Computed values

HSE06 ΔSCF on r2SCAN+rVV10 geometries gives a surface Si atom (bonded to Si and 2 Ge, and to N of the adsorbate; 0.5 Å below the adsorbate-free surface's top heavy atom) beside reacted Sn(NMe2)4 (split into C6H18N3Sn (on Ge and Si) and C2H6N (on Si)) on clean p(2×2)-reconstructed Si₀.₅Ge₀.₅(100) surface with asymmetric dimers (adsorbed at a surface density of 0.82 × 10¹⁴ per cm²) (remark: its lab check passed, but had no case like this; one random arrangement of the alloy; other products may be lower) a core-level Si 2p3/2 binding energy (from the vacuum level of the adsorbate-free surface, calibrated to one measured line) of 104.72 eV and a core-level Si 2p3/2 binding-energy shift (relative to the substrate's own line) of 0.50 eV.